DFT results

TiSiSe (P4/nmm, #129) by PET-OMAD-S (machine-learned potential) => E_form -1.0 eV/atom